Task: estimate the PBEsol result for AgAuIn2Te4 (I-42m).
Answer: formation energy per atom -0.19 eV/atom

Q: What does r2SCAN give for Zn3CdGe4As6Sb2 (P1)?
A: The formation energy per atom is -0.14 eV/atom.

Q: What does r2SCAN give for Fe$_{5}$Pt$_{4}$Co (Pmmm, orthorhombic) (remark: doubtful: it includes the strain energy of another functional's geometry)?
A: The formation energy per atom is -0.24 eV/atom.

Q: What does HSE06 give for Y$_{2}$Pd$_{4}$In$_{3}$ (P$\bar{3}$m1, trigonal) (remark: doubtful: it includes the strain energy of another functional's geometry)?
A: The formation energy per atom is -0.90 eV/atom.